Simulation summary

crystal, space group, system, functional, remark, result, measured
marcasite-type chromium diantimonide, -, "(001) facet, 7.8 Å slab", DFT-r2SCAN, not the ground state, electronic density of states near the Fermi level (within about 0.2 eV) 0.425 states/eV per atom; spin polarisation near the Fermi level 50.29 %; maximum spin magnetic moment on a single atom 3.744 μ_B, -
AlGa3PAs2Sb, Cm, -, GFN1-xTB (tight binding), -, polycrystalline longitudinal sound velocity 4.578 km/s; shear sound speed (polycrystalline) 2.410 km/s; Debye temperature from elastic constants 277.6 K, -
FePdSi4, R-3m, "(11-20) facet, 3.8 Å slab", DFT-PBEsol, -, specific surface energy 1.6 J m⁻², -
tantalum monophosphide, P-6m2, "(11-20) facet, 9.9 Å slab", RPBE, doubtful: it includes the strain energy of another functional's geometry, specific surface energy 2.4 J m⁻², -
TaWMo, I4mm, "(110) surface, 4.5 Å film", DFT-PBEsol, -, electronic density of states near the Fermi level (within about 0.2 eV) 1.314 states/eV per atom, -
Si2C3, -, "(001) slab, ≈8-Å-thick layer", DFT-PBEsol, -, cell length a 3.001 Å; lattice parameter b 15.55 Å; average nearest-neighbor distance ⟨dNN⟩ 1.645 Å; separation of the outermost nuclei along the surface normal 8.511 Å, -
Sc5Al3N8, Cmm2, -, DFT-PBEsol, -, cell length a 6.111 Å; lattice parameter b 8.732 Å; lattice constant c 6.107 Å, -
SnSiO4, Pmn2_1, "(100) facet, 7.4 Å slab", HSE06@PBE, -, E_vac − E_VBM 7.8 eV, -
beta-quartz silicon(IV) oxide, -, -, DFT-PBEsol, -, cell length a 5.074 Å; lattice constant c 5.553 Å; crystallographic density Dx 2.417 g/cm^3, "a = 5.01, c = 5.47 Å (high quartz (hexagonal), high-temperature form), density 2.53 g/cm³ (β-quartz, high-temperature form)"
PtZnSn2, P-3m1, -, PET-MAD-S 1.6 (machine-learned potential), -, softest optical mode frequency at q = 0 (negative if unstable) 61.84 cm⁻¹, -
NbWGeSi3, Amm2, "Ge_{W} (q = 0) center, 36-atom supercell", DFT-PBEsol, -, "avg. 1NN radial relaxation around the defect (+ outward, − inward) 0.090 Å; largest atomic shift in the host crystal 0.108 Å", -
CaSiGe, R3m, -, rSCAN, -, electronic density of states near the Fermi level (within about 0.4 eV) 0.221 states/eV per atom, -
CoFe, R-3m, "(10-10) facet, 4.3 Å slab", DFT-PBEsol, -, average nearest-neighbor distance ⟨dNN⟩ 2.354 Å; film thickness t from the outermost nuclear positions 3.581 Å; smallest interatomic separation 2.291 Å, -
Ga2SeS, P3m1, -, DFT-r2SCAN, doubtful: it includes the strain energy of another functional's geometry, heat of formation -0.7 eV atom⁻¹, -
rock-salt HfC, Fm-3m, "(001) surface, 11.5 Å film", DFT-PBEsol, -, electronic density of states near the Fermi level (within about 0.2 eV) 0.147 states/eV per atom, -
ScCu3In2O6, P-3m1, -, DFT-PBEsol, -, cell length a 3.273 Å; lattice constant c 17.22 Å, -